When the first intermediate in the aqueous cleavage of the Ge-Si bond of GeH2(OH)-SiH3 (a cluster model of SiGe) by F⁻ with NH4⁺ (3 further explicit waters, etchant at 1 mol/L, its parts already together, associative path; at this point: adduct) is calculated with ωB97M-V/SMD//B3LYP-D4, the Ge-Si Wiberg bond order (bond to the leaving group) is 0.97, the intrinsic atomic orbital charge on the central Ge is 0.65 e, the intrinsic atomic orbital charge on the leaving Si is 0.41 e and the Ge-F Wiberg bond order (new bond) is 0.16. When the third transition state in the aqueous oxidation of the Ge-Si bond of Ge(OH)3-SiH3 (a cluster model of SiGe) by H2O2 with NH3 (3 further explicit waters, etchant at 1 mol/L, its parts already together, multistep oxidation; at this point: Ge-O forms, O-O breaks and 2 H transfers) is calculated with ωB97M-V/SMD//B3LYP-D4, the Ge-Si Wiberg bond order (bond to the leaving group) is 0.24, the intrinsic atomic orbital charge on the central Ge is 1.03 e, the intrinsic atomic orbital charge on the leaving Si is 0.89 e and the Ge-O Wiberg bond order (forming bond) is 0.24. When the transition structure of the aqueous acid hydrolysis (H3O⁺) of Ge-Si in the GeH3-SiH3 model cluster of SiGe (3 further explicit waters, etchant at 1 mol/L, direct path with no adduct; at this point: Ge-O forms, Ge-Si breaks and 2 H transfers) is calculated with ωB97M-V/SMD//B3LYP-D4, the Ge-Si Wiberg bond order (bond to the leaving group) is 0.43, the intrinsic atomic orbital charge on the central Ge is 0.58 e, the intrinsic atomic orbital charge on the leaving Si is 0.28 e and the Ge-O Wiberg bond order (forming bond) is 0.29. When the first intermediate in the aqueous oxidation of the Ge-Si bond of Ge(OH)3-SiH3 (a cluster model of SiGe) by H2O2 with NH3 (3 further explicit waters, etchant at 1 mol/L, its parts already together, multistep oxidation; at this point: with the bond whole) is calculated with ωB97M-V/SMD//B3LYP-D4, the Ge-Si Wiberg bond order (bond to the leaving group) is 0.43, the intrinsic atomic orbital charge on the central Ge is 1.05 e and the intrinsic atomic orbital charge on the leaving Si is 0.82 e.